DFT results

Crystal  Symmetry  Theory  Remark  Result
WV4Mn  No. 216  LAK  -  average DOS within approximately ±0.2 eV of the Fermi level 0.682 states/eV per atom; electron spin polarization in an energy window around E_F 69.06 %; largest atomic spin magnetic moment 3.557 μ_B
AlCaSi  No. 129  PBEsol  -  average DOS within approximately ±0.2 eV of the Fermi level 0.623 states/eV per atom; Voigt–Reuss–Hill shear modulus 37.40 GPa; modulus of elasticity (Hill average) 91.92 GPa; C11 102.4 GPa; C12 31.11 GPa; C13 35.58 GPa
Zn6RuCa2  No. 164  HSE06  -  average DOS within approximately ±0.2 eV of the Fermi level 0.338 states/eV per atom
W2TiZrSi2  No. 99  vdW-DF-cx  -  average DOS within approximately ±0.2 eV of the Fermi level 0.640 states/eV per atom
SrZn2SnSi  I4mm  OFR2  -  average DOS within approximately ±0.2 eV of the Fermi level 0.214 states/eV per atom
Al4ScY  No. 216  AM05+U  -  average DOS within approximately ±0.2 eV of the Fermi level 0.640 states/eV per atom
SnIn2Au2Sb  No. 160  LDA  -  average DOS within approximately ±0.2 eV of the Fermi level 0.355 states/eV per atom
Pd5Sn  C2  PBEsol  doubtful: it relaxed to a cell whose proportions differ from the given one's by over 8%  average DOS within approximately ±0.2 eV of the Fermi level 0.637 states/eV per atom; Voigt–Reuss–Hill shear modulus 51.53 GPa; modulus of elasticity (Hill average) 141.7 GPa; ν (Hill average) 0.374; aggregate compressional wave velocity V_P 4.669 km/s; speed of sound (shear waves, polycrystal) 2.091 km/s
Pb4PtS4Se  R-3m  HSE06  doubtful  average DOS within approximately ±0.2 eV of the Fermi level 0.267 states/eV per atom
Ir3V  No. 221  HSE06  -  average DOS within approximately ±0.2 eV of the Fermi level 0.336 states/eV per atom; avg. Fermi velocity v_F 6.746 10⁵ m/s
Al4RhRu3  No. 65  BEEF-vdW  -  average DOS within approximately ±0.2 eV of the Fermi level 0.687 states/eV per atom
Pt5W  No. 155  r2SCAN  -  average DOS within approximately ±0.2 eV of the Fermi level 0.830 states/eV per atom; ħω_p (directional average) 3.427 eV; ħω_p,ab 3.518 eV; c-axis Drude plasma frequency 3.239 eV; product of resistivity and electron mean free path, averaged over directions 13.17 10⁻¹⁶ Ω m²; resistivity–mean free path product in the basal plane 12.97 10⁻¹⁶ Ω m²